| crystal | case | method | remark | shortest bond from adsorbate Zr to surface S [Å] | largest change in Zr-N bond length on adsorption [Å] |
|---|---|---|---|---|---|
| Zr(NMe2)4 adsorbed on a free monolayer of MoS2, with one top S in 16 missing | molecular adsorption, coverage 0.72 nm⁻² | r²SCAN+rVV10 | the gap nearly closes, so it's sensitive to the cell and method; a bond of the surface opens | 3.34 | 0.029 |